Calculated properties

formula  space group  case  method  result
Nb2Mo  I4/mmm  (001) face, 4.9 Å thick  WC  work function φ 3.66 eV
Pd4SiP  I4_1/amd  -  PET-MAD-S 1.6 (machine-learned potential)  lowest optical-branch frequency at the BZ center (negative for an imaginary mode) 88.32 cm^-1